Formula & Symmetry & Case & Method & Lattice thermal conductivity κ_L in the a direction [W/m·K] & b-axis lattice thermal conductivity [W/m·K] & Lattice thermal conductivity along the c axis [W/m·K] \\
\hline
Mg6CdZnO8 (magnesium cadmium zinc oxide) & P4/mmm, #123 & temp. 300 K & r2SCAN & 12 & 12 & 11 \\